DFT results

r²SCAN gives NaMg2AlSe4 (space group I-42m) (fixed NaMg2AlS4 cell) a theoretical E_gap of 3.5 eV.
LDA predicts that WPt5 (space group P-62m) (+3% strain along the [1-100] axis, no transverse cell relaxation) has a mean density of states in a window of roughly ±0.2 eV centred on EF of 1.123 states/eV per atom.